At the LDA level, Ta2Ti3Ni [R-3m] (remark: doubtful: it includes the strain energy of another functional's geometry) shows an E_form of -0.1 eV atom⁻¹.
According to PBEsol, ScPdSi [P-6m2] has an intrinsic resistivity at 300 K of 48 micro-ohm cm.
At the LDA level, YScV₂O₈ [I4̄m2] shows an E_form of -3.3 eV atom⁻¹.
At the HSE06+BSE level, KNa₂PO₃S [Cm] (-0.5% (001) biaxial strain) shows a binding energy of the lowest Q = 0 exciton of 1.107 eV, a lowest bright exciton energy of 4.675 eV and a BSE refractive index at 589 nm of 1.808.
According to r2SCAN, Co₂NiAl₃ [P4/mmm] has a lattice constant a of 2.831 angstrom, a lattice constant c of 8.551 angstrom, a density of 6.239 g cm⁻³, a mean nearest-neighbour distance of 2.452 angstrom and a mean bond length at the Al site for 8-fold coordination of 2.457 angstrom.
According to GW (G₀W₀@r²SCAN), AgInTe2 [I-42m] has a calculated bandgap of 1.9 eV. Experiment gives AgInTe2 (chalcopyrite, I-42d) a band gap of 0.96 eV.
According to MACE-MPA-0 (machine-learned potential), CoPdAg₂In [P3m1] (+0.8% (0001) biaxial strain) (remark: without LO-TO splitting) has a highest optical phonon frequency at Γ of 184 cm^-1.
At the PBEsol+DMFT level, ZrTiSb₂ [R3̄m] shows a largest persistent d-electron local moment in the paramagnet of 0.411 μB, a largest instantaneous d-shell moment m_inst of 1.706 μB and a ratio of the quasiparticle effective mass to the band mass of 1.310.
At the vdW-DF-C09 level, MgPb₃SeTe₃ [R3m] shows an E_form of -0.4 eV atom⁻¹.
At the PBEsol level, KHf₂N₃ [P3̄m1] shows an average volume per atom of 14 Å³/atom.
At the HSE06+D3(BJ) level, NbWS₃Te [P3m1] (remark: without LO-TO splitting) shows a highest optical phonon frequency at Γ of 430 cm^-1.
At the rigid-ion Morse (force field) level, MgSiO₃ [C2/m] shows a lowest zone-center optical phonon frequency (negative if imaginary) of 150.2 cm^-1.
According to r2SCAN, InSbF₆ [C2/m] has a lowest zone-center optical phonon frequency (negative if imaginary) of -29.58 cm^-1, a one-third of the trace of the high-frequency dielectric tensor of 2.593 and an orientationally averaged refractive index in the long-wavelength limit of 1.610.
According to r2SCAN, NbAg₄ [I4/m] has a lowest zone-center optical phonon frequency (negative if imaginary) of 112.7 cm^-1.
According to PBEsol, SbSAt [P21/m] has a shear modulus (VRH average) of 5.02 GPa, a Young's modulus E in the Hill approximation of 13.37 GPa, a ν_H of 0.330, a polycrystalline longitudinal sound velocity of 1.835 km/s and an aggregate shear-wave velocity V_S of 0.924 km/s.
At the r²SCAN+SOC level, Ta₅Ru [Cmmm] shows an average volume per atom of 17 Å³/atom.